Simulation summary

wurtzite GaN (space group P63mc), Ru on Ga's site, charge -1, spin 2, about Cs symmetry, nucleus: Ga with 4 N at 1.90 to 1.97 Å, 3.16 Å from the atom with the most spin, mean of 2 alike by PBEsol on HSE06 geometries (remark: the ground state is unsure) => quadrupole coupling eQVzz/h of ⁶⁹Ga -11.7 MHz, net spin on the atom (in its Voronoi cell) 0.014 electrons
θ-TaN(0001)-Ta termination, clean, etch step SF6(g) → 3 F (each on 1 Ta) + SF3 (near the surface, with no covalent bond to it), where the SF3 is held as a cation (SF6 breaking its S-F bond), 0.89 nm² slab cell by transition-state theory on RPBE//r2SCAN+rVV10 (remark: not checked against measurements; its electronic state is in doubt; the surface is metastable, as it has a lower form) => log10 of the rate of crossing the barrier in s⁻¹ (from the gas at 1 Torr, per free site, 250 °C) -0.3, log10 of the rate of crossing the barrier in s⁻¹ (from the gas at 1 Torr, per free site, 600 °C) 1.4
AlH(CH3)2 adsorbed on Al-terminated RuAl(100) precovered with 1.9 chd per nm², 1.61 nm² cell, chd: 1,3-cyclohexadiene by r2SCAN+rVV10//rev-vdW-DF2 (remark: the same calculation in rev-vdW-DF2 missed its lab check on clean surfaces) => adsorption energy (negative if bound) -2.33 eV
ideal fcc Cu crystal, stretched perpendicular to the (771) plane at 0 K, zero lateral and shear strain, smallest unit cell, which cannot slip, positive values tensile by r2SCAN meta-GGA => normal stress (at 31.5% strain) 21.9 GPa, normal stress (at 33% strain) 21.9 GPa, normal stress (at 36% strain) 21.9 GPa, normal stress (at 39% strain) 21.7 GPa
amorphous Ga-Zn-O with Ga:Zn = 1:5, Zn atom (bonded to 4 O; 3.69 Å from the defect) at interstitial H (charge -1; as H on metal; nearest metals Zn at 1.6 Å, Zn at 1.7 Å, Zn at 2.4 Å, Zn at 2.4 Å and Zn at 3.0 Å) by HSE06 on r2SCAN geometries (remark: such values missed their lab check; a learned potential made the glass; usually not the lowest form at this charge; the sign means little, as η is near 1) => quadrupole coupling C_Q of ⁶⁷Zn -18.0 MHz
the gas-phase abstraction Nb(CH3O)5 + OH → Nb(CH3O)4(HCHO) + H2O by PBE0-D3(BJ)//ωB97X-D3(BJ) (remark: the same calculation in ωB97M-V missed its lab check on transition metals' reaction enthalpies) => reaction enthalpy at 298 K -108.3 kJ/mol
reaction RhCp(CO)2* → Rh(CO)2* + (Cp)* on Rh(211) precovered with 1.7 (Cp) per nm², slab cell with a surface area of 1.78 nm² by RPBE//rev-vdW-DF2 (remark: the layer rearranges into a higher form than its reference, and a lower one may exist; an adsorbate's ring lies on the surface, and has nearly left its metal; the search may have missed a lower arrangement of the layer) => activation barrier from the adsorbed reactant 0.37 eV
O atom in an interstitial position near the boundary between monoclinic HfO2(001) and amorphous SiO2, 6.3 Å into the monoclinic HfO2 from interface 1, bonded to 3 Hf + 1 O at charge +2, bonded to 3 Hf at charge -2 by HSE06 hybrid DFT (remark: one site in one model; this method missed its lab check) => isotropic O-17 hyperfine coupling of the atom with the most spin (charge state -1) -62.2 MHz